First-principles data

Q: What does PBE+D3(BJ) give for hexagonal BaI2 (remark: doubtful)?
A: The optical birefringence (extraordinary minus ordinary) is -0.035.

Task: estimate the PBE+D3(BJ) result for CdCl2 [R-3m] (+2% (0001) biaxial strain) (remark: doubtful).
Answer: optical birefringence (extraordinary minus ordinary) -0.175